crystal & space group & system & theory & remark & result \\
\hline
monoclinic ZrO2 & P21/c & N on O's site next to Y on Zr's site, charge +1, spin 1/2, on the O site with 3 Zr at a mean 2.09 Å, about C1 symmetry & DFT-HSE06 & - & summed spin population Σρ(N) 0.78 electrons; summed spin population Σρ(O) 0.22 electrons; summed spin population Σρ(Y) 0.00 electrons; summed spin population Σρ(Zr) 0.01 electrons \\
diffusion of Ag along the Cu(111)–Ru(0001) coincidence boundary & - & matched at 13:12 surface cells, rotated by 16.1°, Ru strained by -2.7% and -2.7% & DFT-r2SCAN & this method missed its lab check; an idealized interface & relative stability of substitutional Ag (energy above the lowest-energy Ag state there) 0.00 eV; substitutional silver–copper vacancy pair energy relative to the most stable silver state there 0.69 eV \\